DFT results

C trapped at a vacancy in Pt (space group Fm-3m) (C next to 5 Pt) was studied in r2SCAN (remark: run without spin, though r2SCAN would give the crystal moments), where its nearest C–Pt separation equals 1.99 Å, its offset of the carbon atom from the closest occupied platinum site (perfect-crystal position) equals 1.86 Å and its d(C–nearest vacant Pt site) equals 2.1 Å.